Simulation summary

Compound & Case & Theory & Remark & Centre of the Ti d level in the conduction band measured from the top of the valence band [eV] & Minimum energy E$_{min}$ of the Ti d-derived band in the CB (vs. VBM) [eV] & Ti d-level top in the CB (relative to VBM) [eV] & Filling factor of the Ti d level inside the conduction band (CB) [%] & Ti character of the Ti d level in the conduction band [%] \\
\hline
titanium-doped silicon (Fd-3m) with a substitutional dopant concentration of 7.7×10²⁰ cm⁻³ (1.56 at.%) & periodic array of neutral dopants, at the undoped r2SCAN lattice, no spin-orbit coupling & LAK on r2SCAN geometries & not checked against measurements & 1.63 & 1.07 & 2.40 & 0.0 & 55 \\